Computed values

Crystal & Space group & Method & Result \\
\hline
calcium palladium zinc silicide (Ca$_2$PdZn$_4$Si$_3$) & P$\bar{4}$m2 & r2SCAN & free-carrier plasma frequency 4.25 eV; rms Fermi velocity ⟨v_F²⟩^(1/2) 6.44 ×10⁵ m/s; resistivity–mean free path product (ρλ) 19.3 ×10⁻¹⁶ Ω m²; lowest free-carrier plasma energy 2.92 eV; max. plasma freq. 4.77 eV; ρ$_{0λ}$ along the best axis 15.3 ×10⁻¹⁶ Ω m² \\
titanium nickel boride (Ti$_2$Ni$_{21}$B$_6$) & Fm$\bar{3}$m & r2SCAN & free-carrier plasma frequency 3.06 eV; rms Fermi velocity ⟨v_F²⟩^(1/2) 2.22 ×10⁵ m/s; resistivity–mean free path product (ρλ) 13.1 ×10⁻¹⁶ Ω m²; transport spin polarization 1 % \\
LaRhPtIn & P-3m1 & r2SCAN & free-carrier plasma frequency 3.89 eV; rms Fermi velocity ⟨v_F²⟩^(1/2) 4.82 ×10⁵ m/s; resistivity–mean free path product (ρλ) 16.8 ×10⁻¹⁶ Ω m²; lowest free-carrier plasma energy 3.14 eV; max. plasma freq. 4.22 eV; ρ$_{0λ}$ along the best axis 14.9 ×10⁻¹⁶ Ω m² \\
TbH3 & Fm-3m & r2SCAN & free-carrier plasma frequency 1.48 eV; rms Fermi velocity ⟨v_F²⟩^(1/2) 3.29 ×10⁵ m/s; resistivity–mean free path product (ρλ) 88.8 ×10⁻¹⁶ Ω m² \\
potassium protactinium plutonium selenide (K$_3$PaPu$_2$Se$_6$) & C2/m & r2SCAN+rVV10 & free-carrier plasma frequency 0.44 eV; rms Fermi velocity ⟨v_F²⟩^(1/2) 0.49 ×10⁵ m/s; resistivity–mean free path product (ρλ) 140 ×10⁻¹⁶ Ω m²; lowest free-carrier plasma energy 0.14 eV; max. plasma freq. 0.62 eV; ρ$_{0λ}$ along the best axis 78.2 ×10⁻¹⁶ Ω m² \\
platinum gallium silicide (PtGaSi) & P4/nmm & r2SCAN & free-carrier plasma frequency 6.57 eV; rms Fermi velocity ⟨v_F²⟩^(1/2) 9.27 ×10⁵ m/s; resistivity–mean free path product (ρλ) 11.6 ×10⁻¹⁶ Ω m²; lowest free-carrier plasma energy 5.75 eV; max. plasma freq. 6.94 eV; ρ$_{0λ}$ along the best axis 10.3 ×10⁻¹⁶ Ω m² \\
Co$_3$Ni$_3$Rh$_2$ intermetallic & Pmmn & r2SCAN & free-carrier plasma frequency 4.67 eV; rms Fermi velocity ⟨v_F²⟩^(1/2) 3.77 ×10⁵ m/s; resistivity–mean free path product (ρλ) 11.5 ×10⁻¹⁶ Ω m²; lowest free-carrier plasma energy 4.40 eV; max. plasma freq. 4.99 eV; ρ$_{0λ}$ along the best axis 9.84 ×10⁻¹⁶ Ω m² \\
Sr$_2$PtSn$_2$ intermetallic & C2/m & r2SCAN & free-carrier plasma frequency 3.06 eV; rms Fermi velocity ⟨v_F²⟩^(1/2) 4.87 ×10⁵ m/s; resistivity–mean free path product (ρλ) 27.8 ×10⁻¹⁶ Ω m²; lowest free-carrier plasma energy 2.09 eV; max. plasma freq. 4.07 eV; ρ$_{0λ}$ along the best axis 16.6 ×10⁻¹⁶ Ω m² \\
hafnium zirconium antimonide (HfZrSb) & P4/nmm & r2SCAN & free-carrier plasma frequency 4.03 eV; rms Fermi velocity ⟨v_F²⟩^(1/2) 4.72 ×10⁵ m/s; resistivity–mean free path product (ρλ) 15.8 ×10⁻¹⁶ Ω m²; lowest free-carrier plasma energy 2.49 eV; max. plasma freq. 4.61 eV; ρ$_{0λ}$ along the best axis 12.6 ×10⁻¹⁶ Ω m² \\
LaNi$_6$Al$_6$ intermetallic & Immm & r2SCAN & free-carrier plasma frequency 3.50 eV; rms Fermi velocity ⟨v_F²⟩^(1/2) 3.42 ×10⁵ m/s; resistivity–mean free path product (ρλ) 15.0 ×10⁻¹⁶ Ω m²; lowest free-carrier plasma energy 2.68 eV; max. plasma freq. 4.72 eV; ρ$_{0λ}$ along the best axis 9.49 ×10⁻¹⁶ Ω m² \\
iron aluminum germanide (Fe$_4$Al$_3$Ge) & P4/mmm & r2SCAN & free-carrier plasma frequency 3.88 eV; rms Fermi velocity ⟨v_F²⟩^(1/2) 3.36 ×10⁵ m/s; resistivity–mean free path product (ρλ) 11.8 ×10⁻¹⁶ Ω m²; lowest free-carrier plasma energy 3.25 eV; max. plasma freq. 4.16 eV; ρ$_{0λ}$ along the best axis 10.0 ×10⁻¹⁶ Ω m² \\
erbium ruthenium silicide (Er$_2$Ru$_3$Si$_5$) & Ibam & r2SCAN & free-carrier plasma frequency 1.59 eV; rms Fermi velocity ⟨v_F²⟩^(1/2) 3.50 ×10⁵ m/s; resistivity–mean free path product (ρλ) 72.2 ×10⁻¹⁶ Ω m²; lowest free-carrier plasma energy 1.01 eV; max. plasma freq. 2.10 eV; ρ$_{0λ}$ along the best axis 45.5 ×10⁻¹⁶ Ω m² \\
Ba$_3$Cu$_2$Al$_7$ intermetallic & R$\bar{3}$m & r2SCAN & free-carrier plasma frequency 4.19 eV; rms Fermi velocity ⟨v_F²⟩^(1/2) 5.85 ×10⁵ m/s; resistivity–mean free path product (ρλ) 17.2 ×10⁻¹⁶ Ω m²; lowest free-carrier plasma energy 4.13 eV; max. plasma freq. 4.31 eV; ρ$_{0λ}$ along the best axis 16.1 ×10⁻¹⁶ Ω m² \\
CeMn4S8 & R-3m & r2SCAN & free-carrier plasma frequency 1.50 eV; rms Fermi velocity ⟨v_F²⟩^(1/2) 2.10 ×10⁵ m/s; resistivity–mean free path product (ρλ) 50.1 ×10⁻¹⁶ Ω m²; lowest free-carrier plasma energy 1.16 eV; max. plasma freq. 1.64 eV; ρ$_{0λ}$ along the best axis 43.0 ×10⁻¹⁶ Ω m² \\
Mg4Au2Ga & R-3m & r2SCAN & free-carrier plasma frequency 6.33 eV; rms Fermi velocity ⟨v_F²⟩^(1/2) 9.46 ×10⁵ m/s; resistivity–mean free path product (ρλ) 12.2 ×10⁻¹⁶ Ω m²; lowest free-carrier plasma energy 5.53 eV; max. plasma freq. 6.70 eV; ρ$_{0λ}$ along the best axis 11.0 ×10⁻¹⁶ Ω m² \\
magnesium iridium boride (Mg$_4$Ir$_2$B$_3$) & C2/m & r2SCAN & free-carrier plasma frequency 4.09 eV; rms Fermi velocity ⟨v_F²⟩^(1/2) 5.86 ×10⁵ m/s; resistivity–mean free path product (ρλ) 18.0 ×10⁻¹⁶ Ω m²; lowest free-carrier plasma energy 3.31 eV; max. plasma freq. 4.57 eV; ρ$_{0λ}$ along the best axis 14.7 ×10⁻¹⁶ Ω m² \\
Sc3HfPd4 & R-3m & r2SCAN & free-carrier plasma frequency 5.01 eV; rms Fermi velocity ⟨v_F²⟩^(1/2) 5.35 ×10⁵ m/s; resistivity–mean free path product (ρλ) 11.2 ×10⁻¹⁶ Ω m²; lowest free-carrier plasma energy 4.70 eV; max. plasma freq. 5.16 eV; ρ$_{0λ}$ along the best axis 10.7 ×10⁻¹⁶ Ω m² \\
MnFe$_3$Al$_2$ intermetallic & Cmmm & r2SCAN & free-carrier plasma frequency 3.78 eV; rms Fermi velocity ⟨v_F²⟩^(1/2) 3.86 ×10⁵ m/s; resistivity–mean free path product (ρλ) 15.2 ×10⁻¹⁶ Ω m²; lowest free-carrier plasma energy 3.35 eV; max. plasma freq. 4.24 eV; ρ$_{0λ}$ along the best axis 12.7 ×10⁻¹⁶ Ω m² \\
strontium nickel rhodium oxide (Sr$_3$NiRh$_2$O$_9$) & P$\bar{3}$m1 & r2SCAN+U & free-carrier plasma frequency 1.60 eV; rms Fermi velocity ⟨v_F²⟩^(1/2) 2.01 ×10⁵ m/s; resistivity–mean free path product (ρλ) 41.7 ×10⁻¹⁶ Ω m²; lowest free-carrier plasma energy 1.09 eV; max. plasma freq. 1.79 eV; ρ$_{0λ}$ along the best axis 33.5 ×10⁻¹⁶ Ω m² \\
titanium gallium carbide (Ti$_3$GaC) & Pmmm & r2SCAN & free-carrier plasma frequency 2.91 eV; rms Fermi velocity ⟨v_F²⟩^(1/2) 2.90 ×10⁵ m/s; resistivity–mean free path product (ρλ) 18.8 ×10⁻¹⁶ Ω m²; lowest free-carrier plasma energy 2.21 eV; max. plasma freq. 3.90 eV; ρ$_{0λ}$ along the best axis 10.0 ×10⁻¹⁶ Ω m² \\
Cu$_6$Zn$_5$Al intermetallic & Cmmm & r2SCAN & free-carrier plasma frequency 8.66 eV; rms Fermi velocity ⟨v_F²⟩^(1/2) 12.8 ×10⁵ m/s; resistivity–mean free path product (ρλ) 8.56 ×10⁻¹⁶ Ω m²; lowest free-carrier plasma energy 8.46 eV; max. plasma freq. 8.92 eV; ρ$_{0λ}$ along the best axis 8.07 ×10⁻¹⁶ Ω m² \\
lanthanum magnesium platinum silicide (La$_2$MgPt$_4$Si$_3$) & P$\bar{4}$m2 & r2SCAN & free-carrier plasma frequency 3.93 eV; rms Fermi velocity ⟨v_F²⟩^(1/2) 5.33 ×10⁵ m/s; resistivity–mean free path product (ρλ) 17.7 ×10⁻¹⁶ Ω m²; lowest free-carrier plasma energy 2.21 eV; max. plasma freq. 4.55 eV; ρ$_{0λ}$ along the best axis 13.3 ×10⁻¹⁶ Ω m² \\
Zr$_2$Co$_3$Al intermetallic & P6$_3$/mmc & r2SCAN & free-carrier plasma frequency 2.89 eV; rms Fermi velocity ⟨v_F²⟩^(1/2) 2.52 ×10⁵ m/s; resistivity–mean free path product (ρλ) 16.1 ×10⁻¹⁶ Ω m²; lowest free-carrier plasma energy 2.85 eV; max. plasma freq. 2.98 eV; ρ$_{0λ}$ along the best axis 15.9 ×10⁻¹⁶ Ω m² \\
ScAuIn & P63/mmc & r2SCAN & free-carrier plasma frequency 5.31 eV; rms Fermi velocity ⟨v_F²⟩^(1/2) 6.91 ×10⁵ m/s; resistivity–mean free path product (ρλ) 12.6 ×10⁻¹⁶ Ω m²; lowest free-carrier plasma energy 4.64 eV; max. plasma freq. 6.44 eV; ρ$_{0λ}$ along the best axis 8.72 ×10⁻¹⁶ Ω m² \\
Cu3Au13 & Amm2 & r2SCAN & free-carrier plasma frequency 7.13 eV; rms Fermi velocity ⟨v_F²⟩^(1/2) 11.0 ×10⁵ m/s; resistivity–mean free path product (ρλ) 11.1 ×10⁻¹⁶ Ω m²; lowest free-carrier plasma energy 7.11 eV; max. plasma freq. 7.16 eV; ρ$_{0λ}$ along the best axis 11.0 ×10⁻¹⁶ Ω m² \\
TiCoIr$_6$ intermetallic & P4/mmm & r2SCAN & free-carrier plasma frequency 3.84 eV; rms Fermi velocity ⟨v_F²⟩^(1/2) 3.16 ×10⁵ m/s; resistivity–mean free path product (ρλ) 12.7 ×10⁻¹⁶ Ω m²; lowest free-carrier plasma energy 3.69 eV; max. plasma freq. 4.12 eV; ρ$_{0λ}$ along the best axis 10.9 ×10⁻¹⁶ Ω m² \\
scandium niobium germanide (Sc$_2$Nb$_3$Ge$_3$) & Amm2 & r2SCAN & free-carrier plasma frequency 2.01 eV; rms Fermi velocity ⟨v_F²⟩^(1/2) 2.55 ×10⁵ m/s; resistivity–mean free path product (ρλ) 36.2 ×10⁻¹⁶ Ω m²; lowest free-carrier plasma energy 1.40 eV; max. plasma freq. 2.73 eV; ρ$_{0λ}$ along the best axis 23.0 ×10⁻¹⁶ Ω m² \\
CrNi$_5$Pd$_2$ intermetallic & I4/mmm & r2SCAN & free-carrier plasma frequency 4.38 eV; rms Fermi velocity ⟨v_F²⟩^(1/2) 2.95 ×10⁵ m/s; resistivity–mean free path product (ρλ) 8.66 ×10⁻¹⁶ Ω m²; lowest free-carrier plasma energy 3.46 eV; max. plasma freq. 4.78 eV; ρ$_{0λ}$ along the best axis 7.48 ×10⁻¹⁶ Ω m² \\
Pt$_2$TiIn intermetallic & Pmmn & r2SCAN & free-carrier plasma frequency 3.57 eV; rms Fermi velocity ⟨v_F²⟩^(1/2) 3.43 ×10⁵ m/s; resistivity–mean free path product (ρλ) 14.5 ×10⁻¹⁶ Ω m²; lowest free-carrier plasma energy 3.02 eV; max. plasma freq. 4.09 eV; ρ$_{0λ}$ along the best axis 11.9 ×10⁻¹⁶ Ω m² \\
PdCuZn$_2$ intermetallic & Fm$\bar{3}$m & r2SCAN & free-carrier plasma frequency 9.13 eV; rms Fermi velocity ⟨v_F²⟩^(1/2) 12.1 ×10⁵ m/s; resistivity–mean free path product (ρλ) 7.15 ×10⁻¹⁶ Ω m² \\
NbPt$_4$Zn$_3$ intermetallic & P4/mmm & r2SCAN & free-carrier plasma frequency 5.82 eV; rms Fermi velocity ⟨v_F²⟩^(1/2) 8.16 ×10⁵ m/s; resistivity–mean free path product (ρλ) 12.3 ×10⁻¹⁶ Ω m²; lowest free-carrier plasma energy 5.72 eV; max. plasma freq. 6.02 eV; ρ$_{0λ}$ along the best axis 12.1 ×10⁻¹⁶ Ω m² \\
La$_3$PtGa$_3$ intermetallic & Imm2 & r2SCAN & free-carrier plasma frequency 2.35 eV; rms Fermi velocity ⟨v_F²⟩^(1/2) 2.46 ×10⁵ m/s; resistivity–mean free path product (ρλ) 23.6 ×10⁻¹⁶ Ω m²; lowest free-carrier plasma energy 1.50 eV; max. plasma freq. 3.05 eV; ρ$_{0λ}$ along the best axis 14.7 ×10⁻¹⁶ Ω m² \\